{"compound": "near-interface oxygen vacancy in a-SiO₂/a-InGaZnO₄", "system": "5.6 Å into the amorphous SiO2 from interface 2", "method": "DFT-HSE06", "remark": "one site in one model; a metastable level; this method missed its lab check", "+1/0 CTL referenced to the VBM of amorphous InGaZnO₄ [eV]": 0.64}